First-principles data

an O-vacancy defect near the Hf0.5Zr0.5O2(100) (orthorhombic)/Al2O3 (amorphous) interface (d = 5.1 Å from interface 1 into a-Al2O3, local coordination 3 × Al) was studied in r²SCAN (remark: one site in one model; a metastable level in HSE06; the same calculation in HSE06 missed its lab check), where its ε(+1/0) above the valence band of orthorhombic-phase Hf0.5Zr0.5O2 equals 3.50 eV. an O vacancy plus S close to the interface between orthorhombic-phase Hf0.5Zr0.5O2(100) and amorphous SiO2 (in o-Hf0.5Zr0.5O2, 0.7 Å away from interface 1) was studied in HSE (remark: one site in one model; a metastable level; this method missed its lab check), where its ε(+2/+1) above the valence band of orthorhombic-phase Hf0.5Zr0.5O2 equals 3.02 eV and its ε(+1/0) above the valence band of orthorhombic-phase Hf0.5Zr0.5O2 equals 2.06 eV.